Within mBEEF, Y2In [P63/mmc] (+2.4% uniaxial strain along [1-100], other dimensions held) is found to have a mean density of states in a window of roughly ±0.2 eV centred on EF of 1.272 states/eV per atom.
Nb2B3 [No. 44] was studied in DFT (r2SCAN), where its mean density of states in a window of roughly ±0.2 eV centred on EF equals 0.484 states/eV per atom, its direction-averaged ωp equals 4.284 eV and its directionally averaged resistivity–mean free path product equals 10.73 10⁻¹⁶ Ω m².
LaPtZnAl2 [I4mm] was studied in r²SCAN+D3(BJ)-ATM, where its mean density of states in a window of roughly ±0.2 eV centred on EF equals 0.513 states/eV per atom.
Within rev-vdW-DF2, AuAlOSe [No. 67] is found to have a mean density of states in a window of roughly ±0.2 eV centred on EF of 0.168 states/eV per atom.
Within DFT (r2SCAN), AlZn2Cu4 [No. 139] is found to have a mean density of states in a window of roughly ±0.2 eV centred on EF of 0.257 states/eV per atom.
Within DFT (r2SCAN), Ni7Ge [No. 225] (biaxial ε∥ = +3.6%, (001) plane) is found to have a mean density of states in a window of roughly ±0.2 eV centred on EF of 0.912 states/eV per atom, a spin polarisation in the vicinity of the Fermi level of -59.49 %, a maximum atom-resolved spin moment of 0.838 Bohr magnetons, a strain energy of 20.01 meV atom⁻¹ and an avg. in-plane stress (+ = tension) of 7.402 GPa.
Within BEEF-vdW, TlCdF6 [No. 2] is found to have a mean density of states in a window of roughly ±0.2 eV centred on EF of 1.334 states/eV per atom.
Zr3Ti3SiAs2 [P-62m] was studied in AM05, where its mean density of states in a window of roughly ±0.2 eV centred on EF equals 0.430 states/eV per atom.
Within mBEEF, HgCu2Zr [No. 225] is found to have a mean density of states in a window of roughly ±0.2 eV centred on EF of 0.322 states/eV per atom and a mean carrier speed at the Fermi energy of 5.921 10⁵ m/s.
Within AM05+SOC, AlIr2Ti [No. 225] (at the lattice parameters of TiCo2Al) is found to have a mean density of states in a window of roughly ±0.2 eV centred on EF of 0.995 states/eV per atom.
Zn2CuMo [No. 123] was studied in DFT-PBEsol, where its mean density of states in a window of roughly ±0.2 eV centred on EF equals 0.314 states/eV per atom, its mean carrier speed at the Fermi energy equals 7.555 10⁵ m/s, its G_VRH equals 47.46 GPa, its VRH-averaged elastic modulus E equals 130.0 GPa, its C11 equals 299.4 GPa and its C12 equals 76.48 GPa.
Nb3Te [Pm-3n] was studied in LAK, where its mean density of states in a window of roughly ±0.2 eV centred on EF equals 0.522 states/eV per atom.